{"formula": "PdZn5", "sg": "P2/m", "xc": "BEEF-vdW", "DOS near E_F (about ±0.4 eV) [states/eV per atom]": 0.257}